crystal	method	specific resistance [fΩ m²]
Cu Σ5(210) GB with a vacancy at its small-volume site	LDA (CP2K, on a learned potential's structure)	0.1349
a (11-24) grain boundary in Ru with its tight atom taken out	LDA (SIESTA, on a learned potential's structure, single-ζ)	0.7204